Computed values

(010)-oriented Sc6SbSe5 surface [C2/m, monoclinic], 11.6 Å film | HSE06 | calculated band gap Eg: 0.00 eV
beta-CrAsO4, Pb-for-Cr substitution (PbCr), 1 in 8 | r²SCAN | total spin moment ms of the cell: 20 μB | maximum atom-resolved spin moment: 2.575 μB
(11-20)-oriented K2CuCoH6 surface [P-3m1, trigonal], 8.3 Å film | LDA | calculated band gap Eg: 0.70 eV
TiSn2PtSe8 [P1, triclinic], neutral Ti-on-Sn antisite (TiSn) (site 1 of 2), 24-atom cell, from the pure elements | r2SCAN+rVV10 | ΔEf: -1.82 eV